Compound, Symmetry, System, Method, Remark, Result
Co2 La1, I4_1/amd, (100) surface plane, r²SCAN, -, work function 3.28 eV
Al2 Cu1 P5 Sn2, I4/mmm, -, r²SCAN+rVV10, -, atomic volume 17.8 Å³ per atom
Hf1 S5 Sn1 Sr1, Cmc2_1, -, r²SCAN, -, atomic volume 23.5 Å³ per atom
Co2 Mn1 Ta1, Fm-3m, -, r²SCAN, -, formation enthalpy -0.29 eV/atom
Ti6Co16Si7, Fm-3m, (100) surface, r²SCAN, -, specific surface energy 2.48 J/m²
Au4 F1 P2 Y1, Pm, -, r²SCAN+rVV10, -, volumetric mass density 11.07 g/cc; ΔE vs. competing phases 126 meV/atom; E_coh 4.43 eV/atom
F4 Sn1 V1, C2/c, -, r²SCAN+U+rVV10, the magnetic order is undecided, magnetic moment 0.50 μB per atom
Al1 Ga1 Os1, Fdd2, (111) surface plane, r²SCAN, may be polar, specific surface energy 2.07 J/m²
Al1 O6 Sb1 Si1, P3, -, r²SCAN, -, volumetric mass density 4.35 g/cc; ΔE vs. competing phases 72 meV/atom; E_coh 5.57 eV/atom
P2 Si3 Zn1, I-4m2, -, LAK, -, calculated minimum direct band gap 0.54 eV
As1 F1 Mn1 Sr1, P4/nmm, -, r²SCAN+U, -, maximum magnetic moment on an individual atom 4.23 μ_B; spontaneous magnetization 0.00 T; magnetic energy difference ΔE = E_other − E_FM (lowest-energy other order) -323.6 meV per magnetic atom
Ga2SiO5, Cc, no spin, r²SCAN, -, formation enthalpy -2.38 eV/atom
ordered Ti2Co3RhIn1.5Ga0.5, R-3m, -, r²SCAN, -, volumetric mass density 8.56 g/cc; ΔE vs. competing phases 23 meV/atom; E_coh 4.68 eV/atom; D(E_F) 0.33 per eV per atom
orthorhombic BaCu2S2, -, -, r²SCAN, -, magnetic moment 0.00 μB per atom
Co8 Ge3 Mn4 P1, Pm-3m, -, r²SCAN, -, formation enthalpy -0.30 eV/atom
Co2 Cr1 Nb1, I4/mmm, -, r²SCAN, -, atomic volume 13.2 Å³ per atom